{"compound": "Th2Ge", "space_group": "I4/mcm", "system": "(100) surface, ending in Th over Ge", "method": "r2SCAN", "surface formation energy [J m-2]": 1.6}